| compound | space group | functional | remark | net moment [μB per atom] |
|---|---|---|---|---|
| Cu<sub>3</sub>AuI<sub>4</sub> | #215 | r²SCAN+D4 | - | 0.00 |
| LuBiSe | #129 | r²SCAN+rVV10 | - | 0.00 |
| Rh<sub>2</sub>IrPt<sub>4</sub>Cu<sub>2</sub> | #139 | r²SCAN+rVV10 | - | 0.00 |
| TbScTa2O8 | C2 | PBEsol | 4f moments left out | 0.00 |
| α-LiGaO<sub>2</sub> | - | r²SCAN | - | 0.00 |
| KYGeS₄ | No. 4 | r²SCAN | - | 0.00 |
| NaMg<sub>2</sub>F<sub>5</sub> | #65 | r²SCAN | - | 0.00 |
| Na<sub>2</sub>AuC<sub>6</sub> | #164 | PBE | - | 0.00 |